Formula	Space group	Functional	Heat of formation [eV atom⁻¹]
Li6PO5I	F-43m	vdW-DF2	-2.36